Calculations on the Σ11 (113)[1-10] symmetric tilt grain boundary in fluorite NiSi2 (pulled perpendicular to the grain boundary at fixed cross-section and 0 K, 42-site bicrystal cell, 3.8 Å across at minimum, grains 12 Å thick, energy cutoff of 450 eV) with r2SCAN yield an average of the two in-plane normal stresses at the normal-stress maximum, tension positive of 11.2 GPa and a boundary-plane shear stress at maximum normal stress of 0.0 GPa. With r2SCAN, we obtain for the Σ13 (320)[001] symmetric tilt grain boundary in fcc Cu (pulled perpendicular to the grain boundary at fixed cross-section and 0 K, 50-site bicrystal cell, 3.6 Å across at minimum, grains 13 Å thick, energy cutoff of 450 eV) an average of the two in-plane normal stresses at the normal-stress maximum, tension positive of 10.5 GPa and a boundary-plane shear stress at maximum normal stress of 0.0 GPa. With r2SCAN, we obtain for Zr substituting for Ni at the Σ5 (210)[001] symmetric tilt grain boundary in CsCl-type NiAl (88-site bicrystal (narrowest width 5.7 Å, GBs 14 Å apart) with one Zr per 0.37 nm² of GB, stretched normal to the GB plane at 0 K with the lateral cell vectors frozen) (remark: a rearranged structure's, as it gave way in part first, so it may depend much on the loading steps) an average of the two in-plane normal stresses at the normal-stress maximum, tension positive of 10.2 GPa and a boundary-plane shear stress at maximum normal stress of 0.0 GPa.